ordered In$_{0.8}$Ga$_{0.2}$P$_{0.8}$As$_{0.2}$ in I-4m2 by DFT (PBEsol) → electron band mass 0.04 m_0
Y$_2$O$_2$Te (yttrium oxytelluride) in I4/mmm, ε$_{biax}$ = +2% in the (110) plane, all other strains zero by optB88-vdW → direction-averaged hole mass m$_h$ (harmonic mean) 0.454 m_0, E$_{strain}$ 8.751 meV per atom, direction-averaged in-plane stress σ$_{ip}$ (positive for tension) 3.547 GPa
Ti$_5$CuAl$_4$ in P4/mmm by EAM (force field) → second-order elastic constant C$_{44}$ 33.73 GPa, ν$_{VRH}$ 0.349, longitudinal wave velocity of the polycrystalline aggregate 5.236 km/s, S-wave velocity of the polycrystalline material 2.522 km/s, θ$_D$^el 329.4 K
Na$_2$AgF$_3$ in P-3m1 by HSE06 hybrid DFT → a 3.319 Å, lattice parameter c 8.477 Å, density ρ 4.329 g/cm³, mean nearest-neighbor separation 2.349 Å
Nb$_2$CoZn in P4/mmm by DFT (PBEsol) → cell volume per atom 14.6 Å³ per atom
Ta$_2$O$_5$ (tantalum(V) oxide) in Pbam, -2% uniaxial deformation along [100] by r2SCAN meta-GGA (remark: doubtful) → direction-averaged hole mass m$_h$ (harmonic mean) 4.252 m_0
CsIBr$_6$ in P-1 by r2SCAN meta-GGA → formation enthalpy -0.76 eV atom⁻¹
MgPbZnSe$_3$ in P6$_3$mc, under 6 GPa pressure by DFT (PBEsol) → electron band mass 0.48 m_0
Sc$_3$ZnC in Cmcm by vdW-DF2 → electronic density of states near the Fermi level (within about 0.2 eV) 1.189 states/eV per atom
C8H6Cl2N2 in Pca21 by r2SCAN+D3(BJ) → formation enthalpy -0.14 eV atom⁻¹
HSbSe$_2$ in C2/m by rev-vdW-DF2 → cell volume per atom 23.4 Å³ per atom
C10H14FeN4O12 in P-1 by TASK → calculated band gap 0.26 eV
ordered Cd$_{0.4}$Hg$_{0.6}$S$_{0.4}$Te$_{0.6}$ in Imm2, under 6 GPa pressure by HSE06 hybrid DFT → calculated band gap 0.00 eV
Sc$_2$MnCo$_3$ in P-3m1, in the unit cell of Sc$_2$MnRh$_3$ by r2SCAN meta-GGA → mean nearest-neighbor separation 2.644 Å, average Co-site bond length (first coordination sphere) 2.872 Å
chalcopyrite copper gallium disulfide, -1.2% (110) biaxial strain by HSE06 hybrid DFT → calculated E$_g$^dir 2.268 eV; vs experiment: unstrained CuGaS2 (I-42d): band gap 2.53 eV
W6PtRh in P4/mmm, +2% uniaxial strain along [001] by PET-OMat-S (machine-learned potential) → cell volume per atom 15.8 Å³ per atom